compound, symmetry, case, method, remark, result
4H-SiC (P63mc) with Se on 2.78% of the C sites (1.3×10²¹ cm⁻³), -, "periodic array of neutral dopants, site beside 4 Si (hexagonal), at the undoped r2SCAN lattice, second-lowest competing form, site symmetry 3m", DFT-r2SCAN, not checked against measurements, energy relative to the preferred form with site symmetry m 0.27 eV; ⟨dNN⟩ around Se 2.259 Å; smallest interatomic separation between Se and its nearest neighbors (NN) 2.250 Å; longest Se nearest-neighbor bond length 2.262 Å; Se displacement from the substitutional site 0.03 Å
a-InGaZnO (In:Ga:Zn = 2:3:1), -, "O atom (bonded to 3 In and 1 Ga; 3.08 Å from the defect) at an O vacancy holding two H (charge +2; as one H on metal and a hydroxyl; the missing O was bonded to 1 In and 2 Ga; nearest metals Ga at 1.9 Å, In at 2.1 Å, Ga at 2.5 Å, In at 3.1 Å and Ga at 3.5 Å)", LAK on r2SCAN geometries, "such values missed their lab check; a learned potential made the glass; the sign means little, as η is near 1", electric quadrupole coupling constant C_Q of the O-17 nucleus -2.60 MHz
2HF-mediated cleavage of the Si–O bond in the SiO_xN_y cluster Si(NH2)(OH)2–OSiH3 in aqueous solution, -, "3 further explicit waters, etchant at 1 mol/L, its parts already together, associative path", ωB97M-V/SMD//B3LYP-D4, this method missed its lab check, "G(INT3, adduct) − G(separated reactants) at 25 °C -26.9 kJ/mol; Gibbs free energy change at 25 °C on going from the separated reactants to transition state 4 (breaking of the Si-O bond) -19.4 kJ/mol; Gibbs free energy change from the separated reactants to the product complex at 25 °C -57.1 kJ/mol"
the reaction SiHCl3* → SiHCl2* + Cl* on Si-terminated C54-TiSi2(111) precovered with 8.8 Si per nm², -, 1.36 nm² cell, harmonic transition-state theory on optB88-vdW//rev-vdW-DF2, the same calculation in rev-vdW-DF2 missed its lab check on clean surfaces' barriers, "log10 of the rate constant of the forward reaction in s⁻¹ at 200 °C 2.7; log10 of the rate constant of the forward reaction in s⁻¹ at 300 °C 4.3; log10 of the rate constant of the forward reaction in s⁻¹ at 400 °C 5.5; log10 of the reverse rate constant in s⁻¹ at 300 °C, per site at unit coverages 0.7; log₁₀ of the surface reaction probability per collision from the gas phase at 300 °C -7.7"
a-InGaZnO (In:Ga:Zn = 3:2:1), -, "In atom (neighbours O at 2.07, 2.08, 2.15 and 2.26 Å; nearest metal Ga at 2.93 Å; 2.93 Å from the defect) at an O vacancy holding one H (charge 0; as H on metal; the missing O was bonded to 4 In; nearest metals In at 2.1 Å, In at 2.1 Å, In at 2.1 Å, In at 2.6 Å and In at 2.9 Å)", LAK on r2SCAN geometries, not checked against measurements; a learned potential made the glass; it may ionize in a larger cell; the isotropic part lacks core polarization; this form is never the stable one in HSE06, isotropic hyperfine interaction with the indium-115 nucleus 1942 MHz; A_min(¹¹⁵In) (hyperfine principal value of smallest magnitude) 1856 MHz; ¹¹⁵In hyperfine coupling tensor principal component (intermediate in magnitude) 1860 MHz; principal hyperfine parameter Aii of ¹¹⁵In (largest in magnitude) 2110 MHz
the reaction CH3CH* → CH3* + CH* on Sc/Si-terminated ScSi(010) (axes c < a < b), -, -, harmonic transition-state theory on RPBE//rev-vdW-DF2, -, "log10 of the rate constant of the forward reaction in s⁻¹ at 200 °C 3.1; log10 of the rate constant of the forward reaction in s⁻¹ at 300 °C 4.8; log10 of the rate constant of the forward reaction in s⁻¹ at 400 °C 6.1; log10 of the reverse rate constant in s⁻¹ at 300 °C, per site at unit coverages 0.0"
Mn diffusion along the Σ5 (310)[001] symmetric tilt grain boundary in fcc Cu, -, -, DFT-PBEsol, the same calculation in r2SCAN missed its lab check, "total activation energy for diffusion along [001] 1.36 eV; total activation energy for diffusion along [1-30] 1.47 eV; activation energy difference relative to bulk diffusion, along the easiest direction -0.67 eV; segregation-corrected activation energy difference, Qgb + E_seg − Q_bulk (easiest direction) -1.06 eV"
α-GaN, -, "Mn(Ga)-In(Ga) complex, charge 0, spin 2, about Cs symmetry, nucleus: Ga with 4 N at 1.92 to 1.96 Å, 3.22 Å from the atom with the most spin, mean of 2 alike", DFT-HSE06, the isotropic part lacks core polarization, isotropic hyperfine parameter a(⁶⁹Ga) 14.4 MHz; ⁶⁹Ga anisotropic hyperfine parameter b (A∥ = a + 2b) 1.01 MHz
a-InGaZnO4 (6.9 OH/nm²), -, "Ta atom (in C6H19N3OTa; bonded to O and 3 N, and to 2 O of the surface) of the adsorbed product of the step O-Ta(NMe2)4* + H2O → O-Ta(NMe2)3(OH)* + HNMe2 (earlier: Ta(NMe2)5 binds at O-H and loses NMe2 as HNMe2), coverage 0.86 per nm²", HSE06 ΔSCF on r2SCAN+rVV10 geometries, "not checked against measurements; one small patch, and a learned potential made the glass; the surface is metastable, as it has a lower form; the product may have lower forms; less sure for a transition metal in a compound", core-level shift ΔEB of Ta 4f7/2 referenced to Ta bonded to 5 N in isolated PDMAT molecules 0.85 eV
monoclinic ZrO2, P21/c, "Ti(Zr)-Ge(Zr) complex, in its lowest form at each charge", DD-r2SCAN, the pair may not be bound; the supercell may bias an open shell's anisotropy; not checked against measurements, "biaxial strain coefficient of the formation energy ((001) plane, tensile strain positive) in charge state -3, Fermi energy at the valence-band maximum -167 meV/%; strain coefficient of the formation energy for uniaxial stress along [100], tension positive, charge state q = -3, EF = VBM -194 meV/%"
"Zn- and W-codoped o-Hf0.5Zr0.5O2 (Pca2₁), Zn at 3.12% and W at 3.12% of the cation sublattice", -, "stress-free, one quasi-random Hf15Zr15ZnWO64 cell, uniform polarization reversal with oxygen crossing the cation planes, through Pbcm", HSE06 on r2SCAN+rVV10 geometries, -, calculated band gap (at the transition state) 3.75 eV
amorphous InGaO_x (In/Ga = 3/1), -, "O atom (bonded to 3 In; 2.39 Å from the defect) at an O vacancy holding one H (charge +1; as H on metal; the missing O was bonded to 3 In and 1 Ga; nearest metals Ga at 2.0 Å, In at 2.1 Å, In at 2.2 Å, In at 2.4 Å and In at 3.6 Å)", DFT-r2SCAN, "not checked against measurements; a learned potential made the glass; without the cell's charged background, about 0.2 eV higher per unit of positive charge; with the core hole its sign may differ", "O 1s binding energy shift in the initial-state approximation, relative to the O mean in the pristine film -0.06 eV; change in the atom's initial-state O 1s binding energy on introducing the defect 0.33 eV"
the reaction Al(acac)(CH3)2* → Al(acac)(CH3)* + CH3* on Rh(100), -, acac: acetylacetonate, r2SCAN+rVV10//rev-vdW-DF2, this method puts whole depositions too far uphill, reaction energy with each species adsorbed separately -0.71 eV
a-HfO2 with 6.7 OH nm⁻², -, "recoil ejection of Hf from the surface, kick along the outward normal to the Hf atom, which has 7 Hf-O bonds to the surface and lies 4.27 Å below the highest atom, 1.19 nm² cell at 0 K", DFT-r2SCAN, a learned potential made the glass; on a coarse k-mesh that may miss the band edges, calculated electronic band gap of the surface slab before the recoil impulse 4.29 eV
ZB InP, -, "P(In) defect, charge 0, C3v symmetry, local vibrational mode: the highest of 6, 2-fold degenerate", HSE06 at r2SCAN's lattice, -, harmonic frequency calculated in the 64-atom host supercell with one k-point 413 cm^-1
the aqueous cleavage of the Si-Si bond of SiH(OSiH3)2-SiH3 (a cluster model of silicon's native oxide) by OH⁻, -, "3 further explicit waters, etchant at 1 mol/L, associative path", PBE0-D3(BJ)/SMD//B3LYP-D4, this method missed its lab check, common logarithm of the transition-state theory (TST) rate per bond per second in 1 molar etchant at 25 °C 5.8
superlattice of alternating (110) layers of perovskite BaTiO3 and BaSnO3, -, "3 and 1 cation planes in turn, stress-free, space group Pmm2, pseudocubic axes a ≤ b", DFT (LDA), not checked against measurements, a-axis lattice constant 3.962 Å; lattice parameter b 3.962 Å; lattice parameter c 4.030 Å; volume per formula unit 63.27 Å3; average bond angle at anions shared by neighboring octahedra 175.8 degrees
rutile TiO2, P42/mnm, "Ru(Ti) defect, charge +3, spin 1/2, about Cs symmetry", DFT-HSE06, -, integrated spin density summed over all O sites 0.21 electrons; integrated spin density summed over all Ru sites 0.75 electrons; integrated spin density summed over all Ti sites 0.04 electrons
AsH3 at the clean hexagonal La2O3(0001) surface, -, "coverage 0.83 per nm², intact", r2SCAN+rVV10, -, "Q_Bader(adsorbate), net 0.01 e; VL shift upon adsorption -0.11 eV"
gas-phase oxidative addition Rh(C2H4)2(acac) + H2O → RhH(C2H4)2(acac)(OH), -, acac: acetylacetonate, ωB97M-V//ωB97X-D3(BJ), this method missed its lab check on transition metals' reaction enthalpies, ΔH_rxn at 298 K 90.2 kJ/mol
stibnite (Sb2S3), -, "Pd(Sb) defect, on the 4c site with 5 S neighbours at a mean 2.70 Å", DD-RSH-CAM, less sure for a partly filled d or f shell, (0/+1) level relative to the valence band maximum 0.15 eV; (0/+1) level's depth below the conduction band minimum 1.66 eV; (-1/0) level relative to the valence band maximum 0.56 eV; (-1/0) level's depth below the conduction band minimum 1.26 eV; (-3/-1) level relative to the valence band maximum 1.35 eV; (-3/-1) level's depth below the conduction band minimum 0.46 eV
adsorbed SiHCl3 → adsorbed SiHCl2 + adsorbed Cl on Co/Si-terminated CoSi(100) bearing 3.2 Me-amd ligands per nm², -, "1.56 nm² cell, Me-amd: N,N'-dimethylacetamidinate", r2SCAN+rVV10//rev-vdW-DF2, "the same calculation in rev-vdW-DF2 missed its lab check on clean surfaces' barriers; the layer rearranges into a lower form than its reference; the layer has a lower arrangement that the search missed; the barrier may be too low, as DFT didn't follow the whole path; the slab's lower magnetic state isn't used", ETS − E(separately adsorbed products) 1.51 eV
2H-AlN, -, "V(N)-Ca(Al) complex, charge +1, spin 1/2, about Cs symmetry, nucleus: Al with 4 N at 1.85 to 1.91 Å, 2.94 Å from the atom with the most spin, mean of 2 alike", DD-PBE0 on HSE06 geometries, the isotropic part lacks core polarization, isotropic ²⁷Al HFCC 9.58 MHz; axial part b of the aluminum-27 hyperfine interaction (A∥ = A_iso + 2b) 0.79 MHz
zinc-blende ZnSe, -, "V(Zn)-V(Se) complex, charge -2, atom: Se with 3 Zn at 2.38 to 2.39 Å, 2.3 Å from the defect", DFT-r2SCAN, -, ground-state Bader charge of Se -0.76 e; change in Se Bader charge relative to the perfect crystal 0.04 e